First-principles data

compound, space group, system, method, remark, result, experiment
cubic KMnF3, -, -, DFT-PBEsol, -, lattice parameter a 4.164 angstrom; D_calc 3.474 g/cm^3; average distance from each atom to its closest neighbor 2.254 angstrom, "a = 4.19 Å, density 3.38 g/cm³ (perovskite, X-ray density)"
tetragonal HfSiO4, P-421m, on the lattice of HfTiO4, PBE0, -, calculated bandgap energy 5.15 eV, unstrained HfSiO4 (amorphous): band gap 6.0 eV
Pb3Sn2S2Se3, R3m, "+3% biaxial strain in the (001) plane, other dimensions held", DFT-PBEsol, -, ΔE vs. the undeformed cell 14.39 meV/atom; mean in-plane stress σ∥ (positive = tensile) 2.554 GPa, -
tetragonal Ba2AlTaO6, P4/mmm, -, revTPSS, doubtful: it includes the strain energy of another functional's geometry, ΔEf -3.02 eV per atom, -